Calculated properties

TaGa₂Ge₂ (space group I4/mmm) by r2SCAN -> theoretical density 8.35 g/cm^3, energy above the convex hull of competing phases 252 meV atom⁻¹, energy of cohesion 4.19 eV/atom, Fermi-level density of states 0.33 per eV per atom
Sr₃Y₂Si₃ (space group Cmce) by r2SCAN -> theoretical density 3.73 g/cm^3, energy above the convex hull of competing phases 62 meV atom⁻¹, energy of cohesion 4.02 eV/atom, Fermi-level density of states 0.46 per eV per atom
Ti₄CrMnAl₂ (space group P4̄m2) by r2SCAN -> theoretical density 4.61 g/cm^3, energy above the convex hull of competing phases 3 meV atom⁻¹, energy of cohesion 4.40 eV/atom, Fermi-level density of states 0.44 per eV per atom
Rh₃Si₅ (space group P2/m), no spin by r2SCAN -> theoretical density 6.10 g/cm^3, energy of cohesion 5.44 eV/atom, Fermi-level density of states 0.218 per eV per atom
SnSe₇ (space group P1) by r2SCAN+rVV10 -> theoretical density 4.89 g/cm^3, energy above the convex hull of competing phases 23 meV atom⁻¹, energy of cohesion 2.94 eV/atom, Fermi-level density of states 0.03 per eV per atom
Hf₃CdB₄ (space group P3m1) by r2SCAN -> theoretical density 11.17 g/cm^3, energy above the convex hull of competing phases 20 meV atom⁻¹, energy of cohesion 6.42 eV/atom, Fermi-level density of states 0.14 per eV per atom
GdNbSiN4 (space group Pna21) by r2SCAN+rVV10 -> theoretical density 6.05 g/cm^3, energy above the convex hull of competing phases 107 meV atom⁻¹, energy of cohesion 6.40 eV/atom
manganese sulfide (MnS) (space group R3̄m) by r2SCAN+rVV10 -> theoretical density 3.45 g/cm^3, energy of cohesion 4.29 eV/atom [experimental value: MnS (Fm-3m): density = 4.04 g/cm³ (293 K), cohesive energy = 185 kcal/mol (six-coordinate structure)]